First-principles data

Compound	Space group	Method	Computed bandgap [eV]
Zr3CuBe5	P-62m	MS2	0.0
triclinic Li8Sr8Mg2Ga8Al13SiN31	P1	DFT-HSE06	3.3
monoclinic Bi2Hf24Zr11Ge11O96	C2	DFT-HSE06	2.1
Bi23MoSe30S6	Cm	DFT-HSE06	0.5
orthorhombic Ac3Sb2N	Pnma	DFT-HSE06	0.6
triclinic LiCa7La16Sn8O48	P-1	DFT-HSE06	0.0
triclinic Cs2PbSnTe4	P-1	DFT-HSE06	1.8
orthorhombic Ni3Si2	Pnma	DFT-r2SCAN	0.0
Ag3CrF6	R-3c	PBE0	4.0
delafossite copper aluminum oxide	R-3m	HSEsol	3.6
monoclinic Nb2Mo2O11	C2/m	DFT-HSE06	3.2
orthorhombic K2Pt3Ge3	Cmcm	DFT-r2SCAN	0.0